RPBE + defect scattering theory run on Ta [Im-3m], P substitutional (PTa) finished: residual resistivity in the dilute limit = 5.77 μΩ cm per at.%
PBEsol + defect scattering theory run on TiSi2 [Cmcm], off-center P_Ti (remark: not checked against measurements) finished: residual resistivity in the dilute limit (averaged over directions) = 38.2 μΩ cm per at.%
r²SCAN + defect scattering theory run on CuAl2 [I4/mcm], Al on Cu's site (remark: not checked against measurements) finished: residual resistivity in the dilute limit (averaged over directions) = 1.45 μΩ cm per at.%, residual resistivity in the dilute limit (along a) = 1.53 μΩ cm per at.%, residual resistivity in the dilute limit (along c) = 1.29 μΩ cm per at.%
LAK + defect scattering theory run on NiSi [Pnma], P on Si's site (remark: not checked against measurements) finished: residual resistivity in the dilute limit (averaged over directions) = 2.51 μΩ cm per at.%
PBEsol + defect scattering theory run on Mo3Al [Pm-3n], native Al interstitial (Al_i) (remark: not checked against measurements; a host atom left its site as it relaxed; another form may be the real one) finished: residual resistivity in the dilute limit = 52.3 μΩ cm per at.%
r²SCAN + defect scattering theory run on Al3Sc [Pm-3m], W atom occupying an Al lattice site (WAl) (remark: not checked against measurements) finished: residual resistivity in the dilute limit = 26.3 μΩ cm per at.%
LAK + defect scattering theory run on Al3Zr [I4/mmm], Ti atom occupying a Zr lattice site (TiZr), D0₂₃ structure (remark: not checked against measurements) finished: residual resistivity in the dilute limit (averaged over directions) = 0.292 μΩ cm per at.%
LAK + defect scattering theory run on Ir [Fm-3m], S substitutional (SIr) finished: residual resistivity in the dilute limit = 5.08 μΩ cm per at.%
RPBE + defect scattering theory run on W [Im-3m], In on W's site (remark: spin-orbit coupling would change it) finished: residual resistivity in the dilute limit = 8.92 μΩ cm per at.%
LAK + defect scattering theory run on Ni2Si [Pnma], off-center O_Ni, 4c Ni position, closest atom Si at 2.29 Å (remark: not checked against measurements; another form has nearly the same energy) finished: residual resistivity in the dilute limit (averaged over directions) = 33.9 μΩ cm per at.%
PBEsol + defect scattering theory run on Zr4Al3 [P6/mmm], interstitial O (O_i) (remark: not checked against measurements) finished: residual resistivity in the dilute limit (averaged over directions) = 19.5 μΩ cm per at.%
PBEsol + defect scattering theory run on IrAl [Pm-3m], Si atom occupying an Ir lattice site (SiIr) (remark: not checked against measurements; spin-orbit coupling would change it) finished: residual resistivity in the dilute limit = 35.8 μΩ cm per at.%
RPBE + defect scattering theory run on NiAl [Pm-3m], interstitial H (H_i) (remark: not checked against measurements) finished: residual resistivity in the dilute limit = 1.48 μΩ cm per at.%
PBEsol + defect scattering theory run on MoSi2 [I4/mmm], Mn atom occupying a Si lattice site (MnSi) (remark: not checked against measurements; only the initial slope, as a whole at.% may add far less; may not be converged with the cell's size) finished: residual resistivity in the dilute limit (averaged over directions) = 57.9 μΩ cm per at.%
PBEsol + defect scattering theory run on Ti5Si3 [P63/mcm], Ti vacancy (VTi), Ti site, Wyckoff position 4d (remark: not checked against measurements; only the initial slope, as a whole at.% may add far less) finished: residual resistivity in the dilute limit (averaged over directions) = 97.5 μΩ cm per at.%
r²SCAN + defect scattering theory run on Ru2Al3 [I4/mmm, no. 139], Cl substituting for Ru in an off-center position (remark: not checked against measurements) finished: residual resistivity in the dilute limit (averaged over directions) = 61.9 μΩ cm per at.%, residual resistivity in the dilute limit (along a) = 49.5 μΩ cm per at.%, residual resistivity in the dilute limit (along c) = 86.7 μΩ cm per at.%